compound & symmetry & case & theory & remark & result & measured \\
\hline
ordered In$_{0.5}$Ga$_{0.5}$P$_{0.25}$As$_{0.75}$ & #156 & - & DFT-HSE06 & - & computed band gap 0.5 eV & - \\
intermetallic Mo$_4$Al$_3$ & #191 & - & DFT-PBEsol & - & energy of formation -0.1 eV/atom & - \\
anti-ThCr2Si2-type La$_2$BiO$_2$ & - & -0.8% biaxial strain parallel to (001) & DFT-r2SCAN & - & strain normal to the (001) plane 0.619 % & - \\
yttrium zinc germanide YZn$_2$Ge & #123 & +1.6% biaxial strain parallel to (001) & AM05 & - & volume 18 Å³/atom & - \\
titanium tantalum carbide Ti$_2$Ta$_2$C$_3$ & #12 & - & DFT-PBEsol & - & volume 12 Å³/atom & - \\
face-centered cubic Au & - & -1.5% biaxial strain parallel to (111) & DFT-PBEsol & - & density of states within about 0.2 eV of the Fermi level 0.282 states/eV per atom; mean Fermi velocity 13.44 10⁵ m/s; Drude plasma energy (mean over directions) 8.961 eV; Drude plasma energy (in the basal plane) 9.015 eV; Drude plasma energy (along c) 8.850 eV; resistivity times mean free path, ρλ (mean over directions) 8.335 10⁻¹⁶ Ω m² & unstrained Au (Fm-3m): plasma energy = 9 eV (Drude, interband term separate), plasma energy = 9.1 eV (Drude model parameter) \\
anhydrous copper nitroprusside (FeCuC$_5$N$_6$O) & - & +1.2% biaxial strain parallel to (001) & DFT-HSE06 & without LO-TO splitting & top optical phonon 2313 cm-1 & - \\
Co3Si2 & R-3m & on the lattice of Co3Ge2 & DFT-r2SCAN & - & density of states within about 0.2 eV of the Fermi level 0.558 states/eV per atom; spin polarisation near the Fermi level -50.12 %; largest spin moment on one atom 0.749 μB & - \\
InSiS3 & P-31m & - & r2SCAN+D4 & - & volume 22 Å³/atom & - \\
ordered Sn$_{0.5}$Ge$_{0.5}$O$_2$ & #65 & +3% biaxial (001) strain at constant perpendicular cell length & DFT-HSE06 & - & computed smallest direct gap 2.317 eV & - \\
intermetallic Sc$_3$Cu$_2$Zn & #123 & - & DFT-PBEsol & - & lowest optical phonon at the zone centre (negative if imaginary) 103.6 cm⁻¹ & - \\
HfZrS4 & P2/m & -2.4% biaxial strain in the (001) plane, other dimensions held & rev-vdW-DF2 & - & energy relative to the unstrained cell 8.585 meV/atom; mean in-plane stress, positive in tension -2.692 GPa & - \\
Na2CrOCl5 & Cm & - & DFT-PBEsol & - & computed band gap 1.0 eV & - \\
scandium cobalt silicide ScCoSi & #129 & lattice parameters set to LuCoSi values & DFT-PBEsol & - & mean distance to the nearest neighbour 2.481 Å; mean distance from the Sc site to its 9 nearest neighbours 2.833 Å & - \\
ordered Sr$_{0.8}$Ba$_{0.2}$O & #139 & - & DFT-r2SCAN & - & computed band gap 2.7 eV & - \\
Hg3Ag & Cmmm & - & DFT-HSE06 & without LO-TO splitting & top optical phonon 120 cm-1 & - \\